{"formula": "ordered AgBe₃Ga₀.₅Al₀.₅O₅", "sg": "P3̄m1, No. 164", "xc": "Boltzmann equation in r²SCAN", "ratio of coherence conductivity κ_c to total lattice thermal conductivity κ_L at room temperature (BTE with the r2SCAN functional) [%]": 0.80, "lattice thermal conductivity anisotropy κ_max/κ_min at room temperature (r2SCAN)": 3.9, "lattice thermal conductivity along the least conductive direction at room temperature (r2SCAN) [W/m-K]": 18.0, "mean fractional phonon linewidth ⟨Γ/ω⟩ at room temperature from r²SCAN [%]": 0.6, "average lattice thermal conductivity at room temperature from the Boltzmann transport equation with r2SCAN [W/m-K]": 52.89}